Calculations on Zn substituting for Tl in Tl2ZrBr6 (space group C2/m) (1 in 8) with DFT-r2SCAN yield a total magnetization of the cell of 1 μ_B and a largest local spin magnetic moment μ_spin of 0.517 μ_B. Calculations on Sn2ZrTiO6 (space group I4mm) with TASK (remark: doubtful) yield a me* of 1.20 m0. Calculations on neutral antisite lead on the calcium sublattice (Pb_Ca) in Sr2CaPbSe4 (space group P2/m) (periodic cell with 32 atoms) with DFT-r2SCAN yield an average outward displacement of the defect's nearest neighbors of 0.070 Å and a largest host-atom relaxation distance of 0.072 Å. Calculations on a RbNaMgO2(001) slab (space group C2/c) (4.6 Å thin film) with DFT-HSE06 yield an average nearest-neighbor distance ⟨dNN⟩ of 2.093 Å, a geometric slab thickness excluding atomic radii of 4.389 Å and a shortest nearest-neighbor distance of 1.840 Å. With HSEsol, we obtain for an AlNbO4(010) slab (space group P21212) (9.9 Å thin film) an ionization potential (IP) of 7.69 eV. With r2SCAN+D3(BJ), we obtain for AgCuGa2Te2Se2 (space group C2) a heat of formation of -0.40 eV/atom. With DFT-HSE06, we obtain for a neutral missing iridium atom (V_Ir) (site 3 of 4) in Ti2Ir9Ni (space group P4/mmm) (periodic cell with 48 atoms) an electronic DOS in a window of about ±0.4 eV centered on the Fermi energy of 0.654 states/eV per atom. With rigid-ion Morse (force field), we obtain for a BaMgO2(010) slab (space group Pnma) (5.2 Å thin film) an E_surf of 1.22 J m⁻². Calculations on a neutral tin self-interstitial (Sn_i) in BaPdSn (space group P213) (pure-element reservoirs, 24-atom supercell) with r2SCAN+SOC (remark: doubtful: it includes the strain energy of another functional's geometry) yield an E_f of 1.10 eV. Calculations on a Mo2C(010) slab (space group Pnnm) (13.0 Å thin film) with DFT-r2SCAN yield an E_surf of 3.11 J m⁻². Calculations on Zr8AlIn3 (space group Imm2) with DFT-r2SCAN yield a cell volume per atom of 21.9 Å3/atom. With rMS-RPBEl, we obtain for As substituting for Si in YAu2Si2 (space group I4/mmm) (1 in 10) (remark: doubtful: it includes the strain energy of another functional's geometry) an energy of substitution of 0.51 eV. Calculations on an arsenic-for-germanium substitution (As_Ge) (next to 2 Ge and 2 Si) in Sn2Ge3Si7 (space group Cm) (site fraction 1/9) with optB88-vdW (remark: doubtful: it includes the strain energy of another functional's geometry) yield an energy of substitution of 0.53 eV. With r2SCAN+D3(BJ), we obtain for an In3Al2As4Sb(010) slab (space group Imm2) (6.4 Å thin film) an E_surf of 0.80 J m⁻². Calculations on IrBiSb (space group P21/c) with DFT-PBEsol yield a heat of formation of -0.21 eV/atom. With DFT-HSE06, we obtain for a scheelite-type SrCrO4(001) slab (9.2 Å thin film) a CBM depth below vacuum of 4.09 eV. With DFT-r2SCAN, we obtain for YPt2Zn (space group P4/mmm) an electronic DOS in a window of about ±0.4 eV centered on the Fermi energy of 0.233 states/eV per atom. With DFT-r2SCAN, we obtain for a Ba2Cu2Cd2S5(100) slab (space group C2/m) (19.9 Å thin film) an ionization potential (IP) of 3.70 eV. With MEAM (force field), we obtain for a Fe2Co(11-20) slab (space group P-3m1) (7.9 Å thin film) an E_surf of 2.40 J m⁻². Calculations on Pd7GaAs2 (space group I4/mmm) with DFT-r2SCAN yield a lattice parameter a of 3.967 Å and a c lattice constant of 20.17 Å. Calculations on a RhZn2Ga(010) slab (space group P21/m) (4.1 Å thin film) with TM yield a work function Φ of 4.34 eV. Calculations on a freestanding sheet of BiSBr (space group P21/m) (3 ML) with DFT (LDA) yield a CBM depth below vacuum of 5.60 eV. With TASK, we obtain for a gold-for-manganese substitution (Au_Mn) in H2MnP2O7 (space group C2/c) (site fraction 1/4) (remark: doubtful: the moment doesn't fit the electron count, so bands are partly filled on this k-mesh) a total magnetization of the cell of 14.25 μ_B and a largest local spin magnetic moment μ_spin of 4.583 μ_B. Calculations on the (110) surface of ZnAl3 (space group P4/mmm) (6.0 Å film) with rMS-RPBEl (remark: doubtful: it includes the strain energy of another functional's geometry) yield an E_surf of 1.00 J m⁻². Calculations on Nb substituting for Mg in MgV2O4 (space group I41/amd) (1 in 4) with DFT-HSE06 (remark: not the ground state; doubtful: it includes the strain energy of another functional's geometry) yield an energy of substitution of 3.10 eV. Calculations on CdSiSb2 (space group I-42d) with DFT (LDA) yield a heat of formation of 0.13 eV/atom. With G0W0+BSE, we obtain for TeSeO4 (space group Pmc21) a lowest direct exciton binding energy of 0.613 eV, a photon energy of the first optically allowed exciton resonance of 4.552 eV, a photon energy at which the absorption coefficient reaches 10 μm⁻¹ of 4.387 eV, a reflectivity R(λ = 589 nm) of 14.41 % and an index of refraction at 589 nm of 2.224. Calculations on a ScCoPtGa(110) slab (space group F-43m) (8.7 Å thin film) with DFT-r2SCAN (remark: doubtful) yield a work function Φ of 3.93 eV. With OFR2, we obtain for a silver-for-gold substitution (Ag_Au) (7-fold site) in Au4Sn2Sb (space group P21/m) (site fraction 1/16) an electronic DOS in a window of about ±0.4 eV centered on the Fermi energy of 0.422 states/eV per atom. Calculations on TlHfS2Cl (space group P21/m) with MACE-MPA-0 (machine-learned potential) (remark: without LO-TO splitting) yield a highest Γ-point phonon frequency of 321 1/cm. Calculations on Cd substituting for Zn in stannite Cu2ZnGeS4 (space group I-42m) (1 in 5) with DFT-r2SCAN yield an energy of substitution of 0.37 eV. With DFT-PBEsol, we obtain for the (010) surface of ZrTi2GeO8 (space group Cmm2) (9.9 Å film) a CBM depth below vacuum of 6.01 eV.